{"formula": "tetragonal IrLaPdSi2", "sg": "No. 119", "xc": "DFT-r2SCAN", "electric field gradient Vzz at Ir [×10²¹ V/m²]": -14.9, "ηQ(Ir)": 0.00}
{"formula": "rhombohedral Bi2Ge3Te6", "sg": "No. 166", "xc": "HSE06 + SOC", "intrinsic c-axis conductivity normalised by the relaxation time τ at 300 K [×10¹⁸ per Ω m s]": 0.0079, "intrinsic c-axis conductivity normalised by the relaxation time τ at 600 K [×10¹⁸ per Ω m s]": 0.33, "intrinsic c-axis conductivity normalised by the relaxation time τ at 900 K [×10¹⁸ per Ω m s]": 1.2}
{"formula": "tetragonal IrNi4Ti5", "sg": "No. 123", "case": "iridium-193 Mössbauer spectra", "xc": "DFT-r2SCAN", "Ir quadrupole splitting [mm/s]": -0.97, "electric field gradient Vzz at Ir [×10²¹ V/m²]": -6.28, "ηQ(Ir)": 0.00}
{"formula": "triclinic CuO6Y3", "sg": "No. 2", "case": "native Y interstitial, Δμ from equilibrium with the host's decomposition products", "xc": "r2SCAN with HSE06 band edges", "remark": "further charges may be stable", "defect formation energy at mid-gap [eV]": 2.61}
{"formula": "monoclinic KNaO4", "sg": "No. 13", "xc": "DFT-HSE06", "max. abs. magnetic moment per O atom (within atomic spheres) [μ_B]": 0.32}
{"formula": "rock-salt SmS", "sg": "Fm-3m", "case": "4f electrons in the valence", "xc": "DFT-PBEsol", "unit-cell parameter a [Å]": 5.694, "observed": "a = 5.972 Å (NaCl type, 298 K)"}
{"formula": "hexagonal AuInS2", "sg": "No. 194", "case": "gold-197 Mössbauer spectra", "xc": "DFT-r2SCAN", "Au quadrupole splitting [mm/s]": -5.29, "electric field gradient Vzz at Au [×10²¹ V/m²]": -49.9, "ηQ(Au)": 0.00}
{"formula": "triclinic Bi6O18TeTi3", "sg": "No. 1", "case": "Nb dopant on a Ti site, under growth conditions most conducive to the defect, on the 1a site at (0.36, 0.04, 0.78)", "xc": "r2SCAN with HSE06 band edges", "remark": "further charges may be stable", "defect formation energy at mid-gap [eV]": -0.07}
{"formula": "monoclinic As2Au2K3Na", "sg": "No. 6", "xc": "r2SCAN+rVV10 shifted to the HSE06 gap", "coefficient of direct absorption for 589 nm light [per μm]": 10}
{"formula": "trigonal MoSe2Te6W3", "sg": "No. 156", "case": "CB electrons", "xc": "r2SCAN + SOC", "remark": "The undoped crystal's own electrons and holes change the coefficient by 10 μV/K or more up to 10¹⁸ per cm³ at 300 K, up to 10¹⁹ at 600 K and up to 10²⁰ at 900 K, and the second set's often at heavier doping and lower temperature too. Those values hang on the gap, and on giving electrons and holes the same relaxation time. r2SCAN usually makes a gap too narrow. HSE06 gives these bands a gap of 0.30 eV", "(PF/τ)_max (300 K) [×10¹⁰ W/(m K² s)]": 3.9, "(PF/τ)_max (600 K) [×10¹⁰ W/(m K² s)]": 6.4, "(PF/τ)_max (900 K) [×10¹⁰ W/(m K² s)]": 8.8}
{"formula": "cubic CoPdScSn", "sg": "No. 216", "xc": "r2SCAN + SOC", "magnetic anisotropy constant K [MJ/m³]": 0.028, "magnetic anisotropy ΔE [meV per magnetic atom]": 0.012}
{"formula": "hexagonal HfO9Si3Sr", "sg": "No. 188", "case": "Gd dopant on a Sr site, at the chemical potential limit most favorable to the defect", "xc": "r2SCAN with HSE06 band edges", "formation energy (charge +1, Fermi level at VBM) [eV]": -2.98, "formation energy (charge 0, Fermi level at VBM) [eV]": 2.22}
{"formula": "zinc-blende ZnS", "sg": "F-43m", "case": "Eu on Zn's site, in the growth that favours it most", "xc": "r2SCAN with HSE06 band edges", "defect formation energy at mid-gap [eV]": 1.80}
{"formula": "tetragonal CaIr2La2", "sg": "No. 127", "xc": "DFT-r2SCAN", "electric field gradient Vzz at Ir [×10²¹ V/m²]": 7.24, "ηQ(Ir)": 0.67, "absolute value of the nuclear quadrupole coupling constant of iridium [MHz]": 143, "highest pure quadrupole resonance frequency of iridium [MHz]": 76.6}
{"formula": "RbDyO2", "sg": "R-3m", "case": "Mn on Dy's site", "xc": "r2SCAN with HSE06 band edges", "remark": "4f levels left out", "trap level Et − Ev (+/0) [eV]": 2.31, "trap depth Ec − Et (+/0) [eV]": 2.77}
{"formula": "monoclinic BiSb3Te6", "sg": "No. 8", "xc": "r2SCAN+rVV10", "rms displacement u_rms of Te along [100] at T = 298 K [Å]": 0.112, "RMS atomic displacement (Te, b axis, 298 K) [Å]": 0.104, "Te c-axis RMS displacement at 298 K [Å]": 0.114}
{"formula": "monoclinic AuO8RbSe2", "sg": "No. 12", "case": "for T = 300 K", "xc": "DFT-r2SCAN", "median heat-carrier lifetime in the most thermally conductive direction [ps]": 1.9}
{"formula": "cubic In5La3O12", "sg": "No. 230", "case": "for T = 300 K", "xc": "DFT-r2SCAN", "phonon frequency below which 50% of the heat is carried [1/cm]": 38, "phonon frequency below which 90% of the heat is carried [1/cm]": 92}
{"formula": "cubic N11P6Rb3", "sg": "No. 213", "xc": "DFT-r2SCAN", "hole polaron effective mass [m_e]": 5.5}
{"formula": "hexagonal AgIr2Mg3Y3", "sg": "No. 189", "case": "iridium-193 Mössbauer spectra", "xc": "DFT-r2SCAN", "Ir quadrupole splitting [mm/s]": 2.51, "electric field gradient Vzz at Ir [×10²¹ V/m²]": 16.3, "ηQ(Ir)": 0.00}
{"formula": "Bi2WO6", "sg": "P42/mnm", "xc": "HSE06 + SOC", "Seebeck coefficient along a at zero doping and T = 900 K [uV/K]": -682, "thermopower S (undoped, c direction, 900 K) [uV/K]": 781}
{"formula": "tetragonal Co4IrNi4", "sg": "No. 139", "case": "iridium-193 Mössbauer spectra", "xc": "DFT-r2SCAN", "Ir quadrupole splitting [mm/s]": -0.03}
{"formula": "InW2O2F6", "sg": "Cm", "xc": "r2SCAN+U", "electronic density of states at the Fermi level N(EF) [per eV per atom]": 0.064}
{"formula": "NiC2N4H2", "sg": "Pnnm", "case": "at 300 K", "xc": "DFT-r2SCAN", "phonon thermal conductivity in the a direction inside one 100 nm grain [W/m-K]": 4.1, "κL ∥ b (within one 100 nm grain) [W/m-K]": 6.1, "κL along c in a single 100 nm grain [W/m-K]": 9.5}